Ti2ZnN in P63/mmc, (10-10) surface, 7.8 Å film; HSE06 hybrid DFT (remark: doubtful: it includes the strain energy of another functional's geometry); surface energy: 2.43 J/m²
PbS2 in Pnnm, (001) surface, 10.9 Å film; HSE06 hybrid DFT; surface energy: 0.27 J/m²
monoclinic Fe2Pd3Ni intermetallic in C2/m, (100) facet, 15.8 Å film; r2SCAN meta-GGA; surface energy: 1.84 J/m²
Cu6InSn in P-6m2, (11-20) surface, 13.6 Å film; MACE-MPA-0 (machine-learned potential); surface energy: 0.91 J/m²
trigonal La2Fe3 intermetallic in P-3m1, (10-10) facet, 3.5 Å film; GGA-PBEsol; surface energy: 1.48 J/m²
TiSi in Cmcm, (010) surface, 9.3 Å film; HSE06 hybrid DFT (remark: doubtful: it includes the strain energy of another functional's geometry); surface energy: 2.04 J/m²
tetragonal Ta2Mo3 intermetallic in P4/mmm, (110) facet, 6.7 Å film; r2SCAN+SOC (remark: doubtful: it includes the strain energy of another functional's geometry); surface energy: 3.08 J/m²
orthorhombic PtNi4CuAl4 intermetallic in Amm2, (010) facet, 7.6 Å film; HSE06 hybrid DFT (remark: doubtful: it includes the strain energy of another functional's geometry); surface energy: 1.85 J/m²